First-principles data

orthorhombic NiCo4Rh2 in Imm2, -0.8% (100) biaxial strain by PET-OMat-S (machine-learned potential) → energy relative to the unstrained cell 1.814 meV/atom, mean in-plane stress, positive in tension -3.110 GPa
hcp La in P63/mmc, +2.4% uniaxial strain along [11-20] by r2SCAN+D3(BJ) (remark: doubtful) → energy relative to the unstrained cell 2.431 meV/atom
SnO, two-dimensional (2D) nanosheet, ε_biax = +3% in plane by PBEsol → energy relative to the unstrained cell 14.01 meV/atom, mean in-plane stress, positive in tension 1.875 N/m
orthorhombic HfGe2TiO8 in Pmm2, +1% [010] uniaxial strain by PBE+D3(BJ) → energy relative to the unstrained cell 0.518 meV/atom, uniaxial stress, positive in tension 1.747 GPa
rhombohedral AlIn3As4 in R3m, under biaxial strain of -2.4% in the (0001) plane, other dimensions fixed by PBEsol → energy relative to the unstrained cell 14.65 meV/atom, mean in-plane stress, positive in tension -3.823 GPa
cubic Hf4CN3 in Pm-3m, +0.5% (001) biaxial strain by PET-MAD-S 1.6 (machine-learned potential) → energy relative to the unstrained cell 1.106 meV/atom, mean in-plane stress, positive in tension 2.942 GPa
monoclinic Y2SiGeO7 in Cm, -1% [010] uniaxial strain by PBEsol → energy relative to the unstrained cell 0.421 meV/atom, uniaxial stress, positive in tension -0.866 GPa
trigonal CuPtCo in P3m1, +1.6% (0001) biaxial strain by MACE-MPA-0 (machine-learned potential) → energy relative to the unstrained cell 7.417 meV/atom, mean in-plane stress, positive in tension 5.405 GPa
trigonal In4Se3S in P3m1, -0.5% [1-100] uniaxial strain by MACE-MPA-0+D3(BJ) (machine-learned potential) → energy relative to the unstrained cell 0.136 meV/atom, uniaxial stress, positive in tension -0.295 GPa
orthorhombic Ga5VTi in Pmc21, +2% (010) biaxial strain by PET-OMAD-S (machine-learned potential) → energy relative to the unstrained cell 8.042 meV/atom, mean in-plane stress, positive in tension 4.053 GPa
rhombohedral In2Ni4MnSc in R-3m, +1.5% (0001) biaxial strain by MACE-MPA-0 (machine-learned potential) → energy relative to the unstrained cell 4.996 meV/atom, mean in-plane stress, positive in tension 3.532 GPa
trigonal GaIn3N4 in P3m1, -1.6% [0001] uniaxial strain by GFN1-xTB (tight binding) → energy relative to the unstrained cell 1.515 meV/atom, uniaxial stress, positive in tension -1.874 GPa